Simulation summary

Within rev-vdW-DF2, TaGe₂ (I4/mmm) (+1% strain applied along the [100] axis) is found to have a lowest optical phonon at the zone centre (negative if imaginary) of 146.7 cm⁻¹.